When the (001) surface of La2PdAs (space group Cmcm) (8.7 Å film) is calculated with HSEsol (remark: doubtful: it includes the strain energy of another functional's geometry), the surface energy σ is 1.2 J/m2.

When Pb substituting for Ga (next to 1 N) in Ga7AlN5As3 (space group P3m1) (1 in 14) is calculated with LDA (remark: doubtful: it includes the strain energy of another functional's geometry), the substitution energy E_sub is 3.2 eV.

We ran revTPSS on magnesium germanium nitride(110) (space group I-42d) (slab thickness = 5.0 Å) and found that its E_vac − E_CBM is 3.4 eV.

When Li replacing Ga in beta-CoGa (1 of 16 replaced) is calculated with PBEsol, the average DOS within approximately ±0.4 eV of the Fermi level is 0.510 states/eV per atom.

We ran HSE06 on Hf2Zr16Zn3N3 (space group P1) (pair in the close arrangement) (remark: doubtful: it includes the strain energy of another functional's geometry) and found that its pair binding energy (negative = bound) is -0.041 eV.

We ran vdW-DF3-opt1 on Ba replacing La in LaIn2Sn (space group P4/mmm) (1 of 8 replaced) (remark: doubtful: it includes the strain energy of another functional's geometry) and found that its substitution energy E_sub is 0.8 eV.

We ran OFR2 on Ti4AlC2S (space group P-6m2) and found that its average DOS within approximately ±0.4 eV of the Fermi level is 0.341 states/eV per atom.

When HfSi (space group Fm-3m) is calculated with PET-OMAD-S (machine-learned potential), the B0 is 121 GPa.

When Hf substituting for Zr in MgLa2ZrO6 (space group P21/c) (1 in 4) is calculated with r²SCAN, the cell parameter a is 5.669 Å, the unit cell dimension b is 5.778 Å, the c-axis length is 9.851 Å, the mean dopant–neighbour distance over the 6 closest atoms is 2.080 Å and the atomic volume change ΔΩ/Ω0 is -0.214 %.

We ran SevenNet-0 (machine-learned potential) on Mn2Ni12InGa (space group I4/mmm) and found that its modulus of rigidity (Hill average) is 44.00 GPa, its VRH Young's modulus is 119.3 GPa, its max. Γ phonon freq. (computed cell) is 254.6 cm-1, its mixing enthalpy with respect to P4/mmm MnNi6Ga and P4/mmm MnNi6In is 2.637 meV/atom, its isotropic Poisson ratio (VRH) is 0.356 and its isotropic aggregate VP is 4.691 km/s.

When P substituting for N in RbVN2 (space group Fd-3m) (1 in 16) is calculated with HSE06 (remark: doubtful: the cell's symmetry or starting geometry may have kept it from a lower structure), the substitution energy E_sub is 1.5 eV.

We ran r2SCAN+D3(BJ)-ATM on Cu replacing Mg (site 2 of 3) in ordered Mg0.625Zn0.375O (space group R-3m) (6.67% Cu substitution) and found that its net spin magnetisation per cell is 1 μB and its largest atomic spin magnetic moment is 0.689 μB.

We ran r2SCAN+D3(BJ) on SnVPtS6 (space group Cm) and found that its E_form is -0.7 eV atom⁻¹.

We ran PBEsol on Cu replacing Mn in TaMnB4 (space group P6/mmm) (1 of 8 replaced) and found that its substitution energy E_sub is 2.2 eV.

When Y substituting for Ca (15-fold site) in Ca3Cu8Ga3 (space group P-1) (1 in 6) is calculated with HSE06, the average DOS within approximately ±0.4 eV of the Fermi level is 0.349 states/eV per atom.

When lithia(001) (space group P4_2/mnm) (slab thickness = 13.8 Å) is calculated with optB88-vdW, the E_vac − E_CBM is 2.1 eV.

When Pt2CuAl (space group I4/mmm) is calculated with MACE-MPA-0 (machine-learned potential) (remark: without LO-TO splitting), the ω_max(Γ) is 242 cm-1.

We ran PBEsol on neutral Ca on the Sc site in CaScPt2Al (space group I-4m2) (45-site supercell, all Δμ = 0 relative to the elemental phases) and found that its E_form is 1.3 eV.

We ran HISS on LaSeCl(100) (space group Pnma) (slab thickness = 15.0 Å) and found that its VBM depth below vacuum is 6.6 eV.

We ran HSE06 on the (100) surface of Cu2O (space group Cmcm) (3.7 Å film) and found that its surface energy σ is 0.6 J/m2.

We ran MACE-MPA-0 (machine-learned potential) on P substituting for Se in Rb2Cd2OSe2 (space group C2/m) (1 in 8) and found that its substitution energy E_sub is 1.9 eV.

When the (100) surface of Sb2Te3 (space group Fdd2) (9.9 Å film) is calculated with LDA, the surface energy σ is 0.5 J/m2.

When Pt substituting for Co in Ti4CoAl3 (space group Cm) (1 in 5) is calculated with PBEsol, the substitution energy E_sub is -1.3 eV.

When As replacing Ge in Fe13Ge3 (space group Pm-3m) (1 of 6 replaced) is calculated with r²SCAN, the substitution energy E_sub is 0.2 eV.